compound, space group, system, lab value, functional, remark, result
Zn₂Cu₂Ge₃I₁₂, P1̄, -, -, r2SCAN+rVV10, -, average volume per atom 34.0 Å³ per atom
Cs7LiPt4Br8Cl16, P2, -, -, HSEsol, -, total magnetic moment per atom 0.00 μ_B/atom
Al₄Ga₇AgTi₄, P4/mmm, (221) face, -, r²SCAN, -, γ_surf 1.02 J/m^2
Al2SnS4, Pnna, -, -, HSE, -, computed energy gap 2.41 eV
LiTaO3, Pnma, -, "LiTaO3 (hexagonal, R3c): formation enthalpy = -1419.2 kJ/mol, or -2.9418 eV/atom (298 K)", r²SCAN, -, formation enthalpy -2.83 eV atom⁻¹
PdS₂, C2/c, (100) face, -, r2SCAN+rVV10, -, γ_surf 0.85 J/m^2
InGaAs2, Pca21, -, -, r2SCAN+rVV10, -, density ρ 5.50 g/cm3; ΔE vs. competing phases 12 meV atom⁻¹; cohesive energy per atom 3.33 eV atom⁻¹
SnNa₂Cs₃P₃, Cmce, -, -, r2SCAN+rVV10, -, computed energy gap 1.54 eV
GdAg8Hg15ZnB7Se32, P-4, -, -, HSE, -, computed energy gap 0.99 eV
Pt₂₁Ru₃Y₈, Fm3̄m, -, -, r²SCAN, the magnetic order is undecided, max. atomic moment 0.40 μB; magnetization 0.03 T; magnitude of the spin polarization at the Fermi level 5 %; magnetic energy difference ΔE = E_other − E_FM (lowest-energy other order) 0.0 meV per magnetic atom
La7RhTi7NbSb8O48, P3, -, -, r²SCAN, -, formation enthalpy -2.69 eV atom⁻¹
Pt₉Rh₂₄Ta₇, P6̄m2, no spin, -, r²SCAN, -, density ρ 15.63 g/cm3; cohesive energy per atom 6.40 eV atom⁻¹; N(E_F) 0.926 per eV per atom
Bi3O2S2I, P4mm, -, -, r2SCAN+D4, -, density ρ 7.58 g/cm3
Ba3ZnTa2O9, P-3m1, -, -, HSE, -, average volume per atom 13.7 Å³ per atom
HfTaB4, Cmcm, "ion: H, by: interstitial, directions: 1", -, a learned potential (on structures that it relaxed and DFT didn't), -, "E_m (H_i, lowest-barrier path, MLIP) 0.56 eV"
rock-salt MnTe, Fm-3m, (100) surface, -, "band alignment (HSE06, as a correction to r2SCAN+rVV10)", about 0.5 eV more on a face of like energy; a learned potential puts a cut that couldn't be used 0.05 J/m² lower, lower of the electron and hole barrier heights from silicon calculated with HSE06 -0.92 eV; HSE06 hole injection barrier from silicon at the most stable surface -0.92 eV
CsTl3F4, Pm, -, -, r2SCAN+rVV10, -, total magnetic moment per atom 0.00 μ_B/atom
Sr15Co2Sc2Ti6O35, P-1, (001) surface, -, r²SCAN, "on (001), C next to Sr, H to O and Sr", activation barrier E_a for dissociating gaseous CH₄ on the surface with the exchange-correlation functional employed 0.55 eV; CH₄ dissociation barrier relative to the adsorbed molecule at the DFT level used 0.70 eV; CH₄ dissociation TS energy (functional used in this trial) 0.55 eV
Nb7Pd4Pt12Au4, Cm, -, -, r²SCAN, -, incompressibility 228 GPa
PbO₂, P3̄m1, -, "PbO2 (β, P42/mnm): optical gap = 1.7 eV", HSE, -, computed energy gap 1.61 eV
IrSr₂LiO₆, I4/m, -, -, HSE, -, computed minimum direct band gap 0.59 eV
MnBaF₄, Cmc2₁, -, "density = 4.72 g/cm³ (orthorhombic, direct measurement)", r2SCAN+U, -, density ρ 4.66 g/cm3; ΔE vs. competing phases -5 meV atom⁻¹
PbTh3O8, I-43m, -, -, r²SCAN, -, total magnetic moment per atom 0.00 μ_B/atom
Al₆Au₂Co₅, R3̄m, -, -, r²SCAN, -, average volume per atom 12.8 Å³ per atom